Computed values

[RPBE + transition-state theory with r2SCAN vibrations] AuAl (P21/m), exact stoichiometry, axes chosen so that β = 92° (remark: the same calculation in r2SCAN missed its lab check on diffusion in compounds; a lower path may exist): activation energy for net-transport (non-tracer) diffusion of whole formula units along the b axis at 300 °C = 1.40 eV, log10 Db of whole formula units (Db in cm²/s, net transport along b, not tracer) at 100 °C = -20.3, log10 Db of whole formula units (Db in cm²/s, net transport along b, not tracer) at 300 °C = -13.8, log10 Db of whole formula units (Db in cm²/s, net transport along b, not tracer) at 400 °C = -11.9
[r2SCAN-D4//ωB97X-D3(BJ)] gaseous Mg(OH)(OEt), name: ethoxo(hydroxo)magnesium (remark: not checked against measurements): vertical ionisation energy (VIE) = 8.91 eV, adiabatic ionisation energy = 8.68 eV, EA_ad = 0.49 eV, anion VDE = 1.21 eV
[transition-state theory on optB88-vdW//r2SCAN+rVV10] a-Si3N4 with 4.3 NH2/nm² and 4.3 NH/nm², reaction MoOF4 → MoOF3* + F* at a full inhibitor layer of acetic acid (bound by AcOH + NH2* → C2H3O2* + NH3; 4.3 per nm²), 1.16 nm² periodic slab, gas held at 10 Pa (remark: not checked against measurements; from a constrained structure, not a true saddle; its edge-sharing tetrahedra may be unusually reactive; one patch of a glass that a learned potential made; other bonds change too; the product can fall back, so it assumes a further step that takes 1 s; the slab has a lower form; the true top may be higher; with estimated vibrations): lg(r_net / s⁻¹) per site, competing pathways excluded, T = 250 °C = -0.4, lg(r_net / s⁻¹) per site, competing pathways excluded, T = 400 °C = -2.5, lg(r_net / s⁻¹) per site, competing pathways excluded, T = 550 °C = -4.4
[rev-vdW-DF2] otherwise H-covered Si(111), band of the symmetric Ge-H stretch of GeH3 bonded to Si (one mode per cell) at the reacting site after the step GeH4(g) → GeH3* + H* (at two neighbouring top atoms (bare Si and bare Si)), 1.2 nm² cell (remark: not checked against measurements; the product may have lower forms): infrared intensity I⊥ (per cell, field perpendicular to the surface plane) = 29 km/mol
[CCSD(T)//PBE0-D3(BJ)] the gas-phase reaction Ir(Me-amd)(CO)2 → Ir(Me-amd)(CO) + CO, Me-amd: N,N'-dimethylacetamidinato (remark: not checked against measurements): bond-breaking enthalpy at 298 K = 270.1 kJ/mol
[LDA] bilayer of α-In2Se3 (fourfold side down) on α-In2Se3 (fourfold side up) midway between AcBbA BcCaB and AcBbA CaAbC stacking, biaxially strained by -4%, stacking written from the bottom layer up, anion sites capitalized (remark: not checked against measurements; a layer's own planes slip at some shifts, so it may keep its form only by symmetry): total energy with respect to the AcBbA BcCaB configuration = 16.08 meV per unit cell, interlayer distance between facing atomic planes = 3.095 Å
[detailed balance with unit sticking on r2SCAN+rVV10//rev-vdW-DF2] BH2F adsorbed on the Ru (0001) facet (remark: the same calculation in rev-vdW-DF2 missed its lab check on binding energies; a bond is so stretched that an adsorbate may be little more than its pieces): log10(k_des/s⁻¹) at 200 °C = -11.5, log10(k_des/s⁻¹) at 300 °C = -6.7, log10(k_des/s⁻¹) at 400 °C = -3.4
[r2SCAN + a Boltzmann size-effect model] hcp Ca (P63/mmc), (0001) single crystal, in-plane transport perpendicular to [11-20], fully diffuse surface scattering (p = 0): 295 K resistivity of a 5 nm-thick film = 20.1 micro-ohm cm, 295 K resistivity of a 10 nm-thick film = 15.2 micro-ohm cm, 295 K resistivity of a 20 nm-thick film = 12.3 micro-ohm cm